BI3 (boron iodide) in P63/m; r²SCAN+rVV10; hole mass (in the ab plane) 1.4 m_e; hole mass (along c) 31 m_e
CsInTe2 in C2/c; r²SCAN+rVV10; hole mass (along a) 0.67 m_e; hole mass (along b) 0.67 m_e; hole mass (normal to the ab plane) 31 m_e
Tl2AgPaS4 in P2/m; r²SCAN+rVV10; hole mass (at 16° from [10−1]) 0.32 m_e; hole mass (along b) 0.68 m_e; hole mass (at 4° from [101]) 0.95 m_e
C16H10O5 in Pc; r²SCAN+rVV10; hole mass (along a) 1.2 m_e; hole mass (along b) 3.9 m_e
Cs2LiScAs2 in Ibam; r²SCAN+rVV10; hole mass (along a) 0.53 m_e; hole mass (along c) 0.78 m_e; hole mass (along b) 26 m_e
C36H42Cr in C2; r²SCAN+rVV10; hole mass (at 12° from the normal to the ab plane) 49 m_e
KAgFe2Cl8 in P-3m1; r²SCAN+U+rVV10; hole mass (in the ab plane) 4.0 m_e
C17H16N2O4 in P-1; r²SCAN+rVV10; hole mass (along a) 4.8 m_e; hole mass (at 21° from b) 45 m_e
RbTlTiO3 in Cmcm; DFT-r2SCAN; hole mass (along a) 1.1 m_e; hole mass (along c) 3.2 m_e; hole mass (along b) 9.1 m_e
NaErSe2 in R-3m; DFT-r2SCAN; hole mass (in the ab plane) 0.52 m_e; hole mass (along c) 3.5 m_e
RbKF3 in Imma; DFT-r2SCAN; hole mass (along b) 1.1 m_e
MnCl2·2H2O in C2/m; r²SCAN+U+rVV10; hole mass (at 17° from c) 1.2 m_e; hole mass (at 17° from the normal to the bc plane) 2.8 m_e
SrIr4Ga2Ge4 in I-42m; DFT-r2SCAN; hole mass (in the ab plane) 0.47 m_e; hole mass (along c) 0.24 m_e
CuZnPdO4 in Imma; DFT-r2SCAN; hole mass (along c) 2.0 m_e; hole mass (along b) 5.7 m_e; hole mass (along a) 7.2 m_e
Cu2In2SeS3 in C2; DFT-r2SCAN; hole mass (at 17° from a) 0.60 m_e; hole mass (along b) 0.98 m_e; hole mass (at 17° from the normal to the ab plane) 1.7 m_e
Rb3Tb2HoTe6 in C2/m; r²SCAN+rVV10; hole mass (along b) 0.37 m_e; hole mass (along a) 0.37 m_e; hole mass (normal to the ab plane) 2.5 m_e
CaMg5P4 in P-3m1; DFT-r2SCAN; hole mass (in the ab plane) 1.3 m_e; hole mass (along c) 0.19 m_e
LaCeSiCl2 in P3m1; r²SCAN+rVV10; hole mass (in the ab plane) 43 m_e
Cs3RbAg2As2 in Pm; r²SCAN+rVV10; hole mass (at 5° from [10−1]) 1.2 m_e; hole mass (at 2° from [101]) 2.8 m_e; hole mass (along b) 3.5 m_e
C14H10MnN6O4 in Cc; r²SCAN+rVV10; hole mass (at 17° from a) 49 m_e
SrCaS6 in C2; DFT-r2SCAN; hole mass (at 13° from [10−1]) 0.63 m_e; hole mass (along b) 0.92 m_e; hole mass (at 5° from [101]) 0.95 m_e
K3Mo2Br9 in P63/m; r²SCAN+U+rVV10; hole mass (in the ab plane) 3.7 m_e
CsAg3SeS in P3m1; r²SCAN+rVV10; hole mass (in the ab plane) 0.57 m_e; hole mass (along c) 1.1 m_e
schafarzikite-type NiSb2O4; r²SCAN+U; hole mass (in the ab plane) 12 m_e; hole mass (along c) 0.97 m_e
C4H15NO12Si5 in P21; r²SCAN+rVV10; hole mass (at 2° from c) 29 m_e; hole mass (along b) 34 m_e; hole mass (at 2° from the normal to the bc plane) 34 m_e
NaTl3Nb4O9(PO4)2 in Ama2; DFT-r2SCAN; hole mass (along a) 6.2 m_e; hole mass (along b) 10 m_e; hole mass (along c) 16 m_e
C9H8O in P21/c; r²SCAN+rVV10; hole mass (at 2° from [101]) 5.2 m_e; hole mass (along b) 7.3 m_e; hole mass (at 22° from [10−1]) 14 m_e
C5H12ClNO in P21/c; r²SCAN+rVV10; hole mass (at 19° from the normal to the ab plane) 3.9 m_e; hole mass (at 19° from a) 7.5 m_e; hole mass (along b) 32 m_e
Na2NdPmTe4 in P2/m; r²SCAN+rVV10; hole mass (along b) 0.51 m_e; hole mass (along a) 0.51 m_e; hole mass (normal to the ab plane) 1.4 m_e
Sr2SiS4 in Pnma; DFT-r2SCAN; hole mass (along b) 0.77 m_e; hole mass (along c) 1.6 m_e; hole mass (along a) 2.5 m_e
Be2SnGeP4 in I-4; DFT-r2SCAN; hole mass (in the ab plane) 0.32 m_e; hole mass (along c) 0.40 m_e
Tl2Ca2O5 in Cmc21; DFT-r2SCAN; hole mass (along b) 2.2 m_e; hole mass (along c) 2.8 m_e; hole mass (along a) 3.1 m_e